monoclinic Ca1 Cu1 Sc1 Te3 [P2_1/m] by r2SCAN+rVV10 => energy spacing of the two uppermost valence bands 0.14 eV
AlN [Fm-3m] by DFT (r2SCAN) => energy spacing of the two uppermost valence bands 0.00 eV
cubic Ag3 Cu1 Se2 [I4_132] by DFT (r2SCAN) => energy spacing of the two uppermost valence bands 0.00 eV
orthorhombic Ga1 Li1 Na2 P2 [Ibam] by DFT (r2SCAN) => energy spacing of the two uppermost valence bands 0.08 eV